Calculated properties

[DFT (r2SCAN)] FOY (space group Pnma, #62), (100) surface, F-terminated, with Y beneath: specific surface energy = 1.14 J/m2
[DFT (r2SCAN)] Rb5InPb8 (space group R-3m), (01-12) surface, ending in RbPb over Rb: specific surface energy = 0.21 J/m2
[r²SCAN+U] Sr2MnWO6 (space group P21/c), (010) surface, ending in O over O: specific surface energy = 1.05 J/m2
[DFT (r2SCAN)] rutile O2Rh, (101) surface, O-terminated, with Rh beneath: specific surface energy = 1.74 J/m2